With PBE+D3, we obtain for hexagonal NbMn2 (P6_3/mmc) a spin moment of Nb of 0.01 μB and a spin moment of Mn of 0.73 μB.